First-principles data

| crystal | space group | case | functional | remark | result |
|---|---|---|---|---|---|
| SrCaMgPAs | Cmc21, No. 36 | - | DFT-HSE06 | - | calculated Eg 1.85 eV |
| Hf2GeN4 | I-42d | -1.2% uniaxial strain along [001] | PET-OMAD-S+D3(BJ) (machine-learned potential) | - | V/N 12.2 Å³ per atom |
| Sc2MnNi2Sn | P-3m1, No. 164 | in the Sc2MnRu2Sn lattice | DFT-r2SCAN | - | density of states within about 0.2 eV of the Fermi energy 0.494 states/eV per atom; spin polarisation of the electronic states near the Fermi level 13.04 %; maximum spin magnetic moment on a single atom 4.140 Bohr magnetons |
| Li2WOF5 | Cm, No. 8 | - | DFT-PBEsol | - | lowest zone-center optical phonon frequency (negative if imaginary) 163.3 cm⁻¹ |
| CsLaSTe | R3m, No. 160 | - | DFT-PBEsol | - | V/N 36.2 Å³ per atom |
| Hf3W2 | R-3m, No. 166 | in the Ta3W2 lattice | DFT-r2SCAN | without LO-TO splitting | highest optical phonon frequency at Γ 200 cm⁻¹ |
| GaNbO4 | C2/m | -0.75% biaxial strain in the (001) plane | r2SCAN+D3(BJ)-ATM | - | strain energy 1.612 meV atom⁻¹; average of the two in-plane principal stresses (tension taken as positive) -2.798 GPa |
| CrB-type YCo | Cmcm | - | r2SCAN+rVV10 | - | density of states within about 0.2 eV of the Fermi energy 0.978 states/eV per atom; avg. Fermi velocity vF 1.798 10⁵ m/s |